First-principles data

At the HSE06@PBE level, monoclinic AlInO3 [Cm] shows a computed band gap of 3.35 eV.
According to MACE-MPA-0 (machine-learned potential), rhombohedral Ge3N8Si3 [R3] (+1.5% uniaxial strain parallel to [0001]) has an energy relative to the unstrained cell of 2.752 meV/atom and a uniaxial stress, positive in tension of 5.465 GPa.
At the r2SCAN meta-GGA level, rhombohedral AgGaHg2Y4 [R-3m] shows a density of states within about 0.2 eV of the Fermi level of 0.734 states/eV per atom.
According to DFT (PBEsol), tetragonal Na2SeSiZn2 [P4mm] has an energy of formation of -0.33 eV/atom.
According to PBEsol+SOC, rocksalt yttrium(III) phosphide has a density of states within about 0.2 eV of the Fermi level of 0.113 states/eV per atom.
According to PET-OMat-S (machine-learned potential), orthorhombic N3NbTaZr [Amm2] (-0.75% uniaxial strain parallel to [100]) has a volume of 11.2 Å³/atom.
According to Stillinger-Weber (force field), wurtzite gallium mononitride (+2.4% biaxial strain in (11-20), no Poisson relaxation) has an energy relative to the unstrained cell of 19.54 meV/atom and a mean in-plane stress, positive in tension of 10.94 GPa.
At the r2SCAN meta-GGA level, trigonal Al5InN6 [P3m1] (using the InGa5N6 cell parameters) shows a mean distance to the nearest neighbour of 1.952 Å and a mean distance from the Al site to its 4 nearest neighbours of 1.960 Å.